Calculated properties

## HfF₂Cl₂ in Cmmm, orthorhombic
PBE+D3(BJ) results
density: 3.623 g/cm³
mean distance to the nearest neighbour: 2.178 Å
lattice constant a: 4.132 Å
lattice constant b: 15.44 Å
lattice constant c: 4.128 Å
mean distance from the Cl site to its first shell of neighbours: 2.349 Å

## Si2Ge2C in Cm
PBE results
density: 4.143 g/cm³
mean distance to the nearest neighbour: 2.146 Å
lattice constant a: 11.95 Å
lattice constant b: 3.629 Å
lattice constant c: 9.003 Å
β of the conventional cell: 118.7 °